DFT results

| Compound | Symmetry | System | Theory | Remark | Result |
|---|---|---|---|---|---|
| Nb5V2CN6 | P3m1 | - | r²SCAN | - | electronic DOS in a window of about ±0.4 eV centered on the Fermi energy 0.298 states/eV per atom |
| ScRh2NiB | P4/mmm | - | optB88-vdW | - | electronic DOS in a window of about ±0.4 eV centered on the Fermi energy 0.169 states/eV per atom |
| CaMgScIn | F-43m | Li substituting for Mg, 1 in 8 | r2SCAN+SOC | - | electronic DOS in a window of about ±0.4 eV centered on the Fermi energy 0.597 states/eV per atom |
| Pd9Sn2Bi | P4/mmm | neutral Sn vacancy, 24-atom cell | optB86b-vdW | - | electronic DOS in a window of about ±0.4 eV centered on the Fermi energy 0.616 states/eV per atom |
| Ti3MoRuCo | P4mm | iron replacing molybdenum, 1 in 4 | HSE06 | - | electronic DOS in a window of about ±0.4 eV centered on the Fermi energy 0.418 states/eV per atom |
| PtNi3Si4 | P21/m | antimony replacing silicon (next to 6 Ni and 2 Si), 1 in 16 | PBEsol | - | electronic DOS in a window of about ±0.4 eV centered on the Fermi energy 0.313 states/eV per atom |
| TaNbN2 | P-3m1 | - | PBEsol | - | electronic DOS in a window of about ±0.4 eV centered on the Fermi energy 0.278 states/eV per atom |
| RuPt2NiAl4 | I4/mmm | cobalt replacing nickel, 1 in 4 | r²SCAN | - | electronic DOS in a window of about ±0.4 eV centered on the Fermi energy 0.325 states/eV per atom |
| TaNbC2 | P-6m2 | neutral C interstitial, 32-atom cell | r2SCAN+SOC | - | electronic DOS in a window of about ±0.4 eV centered on the Fermi energy 0.335 states/eV per atom |
| Ca2MgNi2 | C2/m | Zn substituting for Mg, 1 in 7 | vdW-DF3-opt2 | - | electronic DOS in a window of about ±0.4 eV centered on the Fermi energy 0.491 states/eV per atom |
| BaFe2C2 | I4/mmm | neutral vacancy on the barium sublattice, 25-atom cell | HSE06 | - | electronic DOS in a window of about ±0.4 eV centered on the Fermi energy 0.417 states/eV per atom |
| Co2FeSi | Fm-3m | Cr substituting for Fe, 1 in 8 | vdW-DF2 | - | electronic DOS in a window of about ±0.4 eV centered on the Fermi energy 1.105 states/eV per atom; spin polarisation in the vicinity of the Fermi level -60.64 %; net μ_spin per cell 42.72 Bohr magnetons; largest local spin magnetic moment μ_spin 2.773 Bohr magnetons |
| MgAu5As | P4/mmm | Zn substituting for Au (10-fold site), 1 in 20 | HISS | - | electronic DOS in a window of about ±0.4 eV centered on the Fermi energy 0.301 states/eV per atom |
| PdSi2P3 | Imm2 | neutral P vacancy (next to 1 Pd and 3 Si), 30-atom cell | optB88-vdW | doubtful: the average over energy may be far from the value at the Fermi level itself, and can even change the other way | electronic DOS in a window of about ±0.4 eV centered on the Fermi energy 0.235 states/eV per atom |
| Fe6Co2Pd3Ni | P4mm | copper replacing cobalt (site 2 of 2), 25% Cu | optB88-vdW | - | electronic DOS in a window of about ±0.4 eV centered on the Fermi energy 0.853 states/eV per atom; spin polarisation in the vicinity of the Fermi level -51.49 %; net μ_spin per cell 40.38 Bohr magnetons; largest local spin magnetic moment μ_spin 2.815 Bohr magnetons |
| SrCa2LaIr | P4/mmm | scandium replacing strontium, 25% Sc | OFR2 | - | electronic DOS in a window of about ±0.4 eV centered on the Fermi energy 0.822 states/eV per atom |